Computed values

Crystal & System & Method & Remark & Highest Γ-point phonon frequency [cm-1] & measured \\
\hline
rhombohedral germanium(II) telluride & -1.6% biaxial strain in the (10-10) plane & PET-OMAD-S (machine-learned potential) & without LO-TO splitting & 109 & unstrained GeTe (rhombohedral, R3m): highest zone-centre phonon = 140 cm⁻¹ (A1 mode, Raman) \\